{"compound": "the aqueous cleavage of the Si-O bond of Si(OH)2F-OSiH3 (a cluster model of SiO2) by H3PO4", "system": "1 further explicit water, etchant at 1 mol/L, associative path", "method": "DLPNO-CCSD(T)/CBS//B3LYP-D4 plus ωB97M-V/SMD solvation", "remark": "this method missed its lab check", "free energy of activation ΔG_act (25 °C, max. rise from reactants or any prior minimum) [kJ mol⁻¹]": 67.5, "decadic logarithm of the Eyring–Polanyi rate per bond in s⁻¹ at 25 °C with etchant at 1 mol dm⁻³": 1.0}